* rhombohedral CaLaPTe (#160): SevenNet-0 (machine-learned potential) second-order elastic constant C44 29.61 GPa, VRH Poisson's ratio 0.292, aggregate compressional wave velocity V_P 4.282 km/s, shear sound speed (polycrystalline) 2.322 km/s, θ_D from elastic constants 247.9 K
* wurtzite MgSe (P63mc), -1.5% uniaxial strain along [11-20]: WC calculated VBM–CBM gap 2.60 eV [experimental value: unstrained MgSe (zinc blende, F-43m): band gap = 4.05 eV (300 K)]
* YbFe2Ge2 (I4/mmm), spins alternating (110) planes: r²SCAN (remark: doubtful) ρ 8.516 g/cc, mean distance to the closest neighbouring atom 2.545 Å
* orthorhombic SrB₂O₄ (#66): SCAN (remark: doubtful: it includes the strain energy of another functional's geometry) ΔH_f -2.89 eV/atom
* monoclinic ordered Pb₂Se₂.₅S₀.₅ (#12): GGA-PBEsol electronic DOS in a window of about ±0.2 eV centered on the Fermi energy 0.343 states/eV per atom
* Ba5SnS6 (C2/m): PET-OMat-S (machine-learned potential) Voigt–Reuss–Hill shear modulus 23.96 GPa, Hill Young's modulus E_H 60.21 GPa, VRH Poisson's ratio 0.256, aggregate compressional wave velocity V_P 4.133 km/s, shear sound speed (polycrystalline) 2.366 km/s, θ_D from elastic constants 245.9 K
* Ca2CoPtN (P4/mmm): GGA-PBEsol (remark: without LO-TO splitting) highest optical phonon frequency at Γ 921 cm-1
* tetragonal Cu₅Zn₄In (#123), +0.8% axial strain in the [110] direction: r²SCAN average lateral strain -0.271 %